[r²SCAN+U+rVV10] Tl2CuAsO4 [P2_1, No. 4]: modulus of elasticity in shear = 11 GPa, Young's modulus = 31 GPa
[r²SCAN] RbCd4Bi3 [P4/mmm]: modulus of elasticity in shear = 8 GPa, Young's modulus = 21 GPa
[r²SCAN] CsTlO2 [P6_3/mmc, No. 194]: modulus of elasticity in shear = 22 GPa, Young's modulus = 60 GPa
[r²SCAN] Ag2CdSiSe3S [Pmn2_1, No. 31]: modulus of elasticity in shear = 15 GPa, Young's modulus = 40 GPa
[r²SCAN] Ti2MoPb [Fm-3m, No. 225]: modulus of elasticity in shear = 43 GPa, Young's modulus = 117 GPa
[r²SCAN] Co3Sn7 [Im-3m, No. 229]: modulus of elasticity in shear = 48 GPa, Young's modulus = 124 GPa
[r²SCAN] Fe2Pt [I4/mmm, No. 139]: modulus of elasticity in shear = 38 GPa, Young's modulus = 108 GPa
[r²SCAN+rVV10] Tl6TeO12 [R-3]: modulus of elasticity in shear = 45 GPa, Young's modulus = 122 GPa
[r²SCAN+rVV10] half-Heusler TiPdSn [F-43m, No. 216]: modulus of elasticity in shear = 54 GPa, Young's modulus = 144 GPa
[r²SCAN] Sc2SnSb [Cmcm, No. 63]: modulus of elasticity in shear = 37 GPa, Young's modulus = 94 GPa
[r²SCAN+rVV10] KCdScTe3 [Cmcm, No. 63]: modulus of elasticity in shear = 14 GPa, Young's modulus = 36 GPa
[r²SCAN+rVV10] ordered InSb0.75As0.25 [I-42m, No. 121]: modulus of elasticity in shear = 24 GPa, Young's modulus = 61 GPa
[r²SCAN] AuAl [Pnma]: modulus of elasticity in shear = 28 GPa, Young's modulus = 78 GPa
[r²SCAN] CsScMo2O8 [P-3m1, No. 164]: modulus of elasticity in shear = 19 GPa, Young's modulus = 47 GPa
[r²SCAN] CdNpO4 [C2/m, No. 12]: modulus of elasticity in shear = 44 GPa, Young's modulus = 120 GPa
[r²SCAN+U] Bi17W3O34 [P1, No. 1]: modulus of elasticity in shear = 28 GPa, Young's modulus = 72 GPa
[r²SCAN] Pd2NbAl [P4/mmm, No. 123]: modulus of elasticity in shear = 77 GPa, Young's modulus = 203 GPa
[r²SCAN] Bi3W2SbO12 [P1, No. 1]: modulus of elasticity in shear = 44 GPa, Young's modulus = 105 GPa
[r²SCAN] PrPtIn [P-62m, No. 189]: modulus of elasticity in shear = 34 GPa, Young's modulus = 91 GPa
[r²SCAN] DyTh3Pd12 [P-3m1, No. 164]: modulus of elasticity in shear = 59 GPa, Young's modulus = 157 GPa
[r²SCAN] sillenite Bi12O16(PO4): modulus of elasticity in shear = 29 GPa, Young's modulus = 75 GPa
[r²SCAN] Mn3Pd20P6 [Fm-3m, No. 225]: modulus of elasticity in shear = 41 GPa, Young's modulus = 113 GPa
[r²SCAN] Y2Zn17 [R-3m, No. 166]: modulus of elasticity in shear = 64 GPa, Young's modulus = 157 GPa
[r²SCAN+rVV10] SrGa3Ge [I4mm]: modulus of elasticity in shear = 24 GPa, Young's modulus = 64 GPa
[r²SCAN+rVV10] AgPt2Se2S2 [P2/m, No. 10]: modulus of elasticity in shear = 30 GPa, Young's modulus = 81 GPa
[r²SCAN] Fe6AlB2 [Immm, No. 71]: modulus of elasticity in shear = 89 GPa, Young's modulus = 230 GPa
[r²SCAN] TaCo3Ga2 [P-3m1]: modulus of elasticity in shear = 96 GPa, Young's modulus = 248 GPa
[r²SCAN] KPd2O3 [R-3m, No. 166]: modulus of elasticity in shear = 31 GPa, Young's modulus = 81 GPa
[r²SCAN] Ba2BiH [P4/nmm, No. 129]: modulus of elasticity in shear = 20 GPa, Young's modulus = 50 GPa
[r²SCAN] Fe2Ni8Ge [C2/m]: modulus of elasticity in shear = 82 GPa, Young's modulus = 218 GPa
[r²SCAN] Ti2W2C3 [C2/m, No. 12]: modulus of elasticity in shear = 166 GPa, Young's modulus = 411 GPa
[r²SCAN+rVV10] ordered HgSe0.8S0.2 [P3m1, No. 156]: modulus of elasticity in shear = 12 GPa, Young's modulus = 34 GPa